* monoclinic CaCdZnTe₂Se (C2): HSE06 calculated electronic band gap 2.00 eV